Calculated properties

compound, system, method, remark, energy relative to 0.625 perovskite SrTiO3 + 0.375 perovskite CaTiO3 [meV per formula unit]
perovskite-type SrTiO3 in which calcium replaces 3 of the strontium atoms in 8 formula units, "one quasi-random cell, stress-free", HSE06 on r²SCAN+rVV10 geometries, not checked against measurements; the perovskite cell's tilts and polarity may come from its cation order, 59.7